Computed values

Formula & Space group & Case & Functional & Remark & Result \\
\hline
monoclinic CoNi$_4$Pt$_2$(110) surface & C2/m, No. 12 & d$_{slab}$ = 10.0 Å & DFT (PBEsol) & - & ⟨d$_{NN}$⟩ 2.419 Å; distance between the top and bottom atomic planes of the slab 9.057 Å; closest atom–atom distance 2.326 Å \\
tetragonal NTiW(110) surface & I4$_1$md, No. 109 & d$_{slab}$ = 7.4 Å & r2SCAN meta-GGA & - & density of electronic states g(E) within roughly 0.2 eV on either side of the Fermi level 0.704 states/eV per atom \\
RhPt4 & R-3m & (10-11) surface, 4.8 Å film & SOGGA & doubtful: it includes the strain energy of another functional's geometry & surface energy σ 2.3 J/m2 \\
rhombohedral PbSSeSn(11$\bar{2}$0) surface & R3m, No. 160 & d$_{slab}$ = 6.3 Å & MACE-MPA-0 (machine-learned potential) & doubtful: the cells may differ in a second way, such as a distortion that only some of them made, so their differences needn't come from the stated change & surface energy σ 0.4 J/m2 \\
trigonal LaO$_6$PbSb(11$\bar{2}$0) surface & P312, No. 149 & d$_{slab}$ = 8.2 Å & r2SCAN meta-GGA & - & ionization potential (IP) 7.1 eV \\
Ga$_2$In$_3$Mg$_4$ & - & thin (110)-oriented layer, thickness ≈ 8 Å, indices referred to the ordered cell & MS1 & - & work function φ 3.9 eV \\
tetragonal Cr$_2$PdTe$_4$ & I4$_1$/amd, No. 141 & neutral Vac$_\text{Cr}$, vs. pure elements, 28 atoms/cell & DFT (PBEsol) & - & defect formation enthalpy ΔH$_f$ 1.2 eV \\
monoclinic Ge$_{10}$PbS$_2$Se$_{10}$Sn & Cm, No. 8 & - & DFT (PBEsol) & doubtful: it relaxed to a cell whose proportions differ from the given one's by over 8% & ΔE$_f$ -0.3 eV/atom \\
hexagonal Ba$_6$Bi$_2$Ga & P$\bar{6}$2m, No. 189 & - & SCAN & - & density of electronic states g(E) within roughly 0.4 eV on either side of the Fermi level 0.995 states/eV per atom \\
Zn4N2HF & F222, #22 & - & DFT (PBEsol) & doubtful: it relaxed to a cell whose proportions differ from the given one's by over 8% & mixing energy relative to Zn$_2$NF and Zn$_2$NH in the I41/amd structure 11.62 meV/atom \\
tetragonal BaHf$_3$O$_9$Sr$_2$ & P4/mmm, No. 123 & Y$_\text{Hf}$ (site 1 of 2), substituted fraction x = 1/6 & HSE06 hybrid DFT & - & calculated largest E$_g$ near the Fermi energy 4.709 eV; calculated electronic gap between occupied and empty levels 0.000 eV \\
orthorhombic CsCuS & Cmcm, No. 63 & neutral Vac$_\text{Cs}$, 36 atoms/cell & r2SCAN meta-GGA & - & average outward relaxation of the first-neighbor shell around the defect 0.081 Å; maximum atomic displacement in the host lattice 0.155 Å \\
monoclinic O$_7$Sc$_2$Zr$_2$(110) surface & C2/m, No. 12 & d$_{slab}$ = 5.3 Å & r2SCAN+rVV10 & - & ionization potential (IP) 6.9 eV \\
BeO & P42/mnm & Pt substituting for Be, 6.25% Pt & DFT (PBEsol) & - & total spin magnetic moment of the cell 2 μ_B; largest atomic spin magnetic moment 0.996 μ_B \\
tetragonal SeTeY$_2$ & P4mm, No. 99 & neutral Vac$_\text{Y}$ (next to 4 Se and 2 Te), 32 atoms/cell & r2SCAN meta-GGA & - & average outward relaxation of the first-neighbor shell around the defect 0.015 Å; maximum atomic displacement in the host lattice 0.084 Å \\
triclinic CuIr$_4$Ni$_5$Pt$_4$ & P$\bar{1}$, No. 2 & - & r2SCAN meta-GGA & - & magnetization M 0.5 μB per atom \\